r2SCAN+rVV10 run on LiGeSbTe3 (P3m1) finished: average QTAIM charge of Li = 0.89 e, average QTAIM charge of Ge = 0.46 e, average QTAIM charge of Sb = 0.66 e, average QTAIM charge of Te = -0.67 e
r2SCAN+rVV10 run on SrCaPb₂Cl₈ (P2/m) finished: average Bader volume per Sr atom = 19.1 Å3, average Bader volume per Ca atom = 13.3 Å3, average Bader volume per Pb atom = 24.2 Å3, average Bader volume per Cl atom = 34.9 Å3
r2SCAN run on Cd5(AsO4)3Cl (P63/m) finished: effective mass of holes in the c direction = 0.48 mₑ
r2SCAN run on Y₅PtAg₄ (P4/mmm) (remark: metallic, and in good metals electrons carry most of the heat) finished: B/G = 2.57, speed of sound (longitudinal) = 3.97 km s⁻¹, transverse wave speed c_T = 2.01 km s⁻¹, average sound velocity = 2.26 km s⁻¹, θ_Debye = 235 K, minimum phonon thermal conductivity = 0.55 W/(m·K)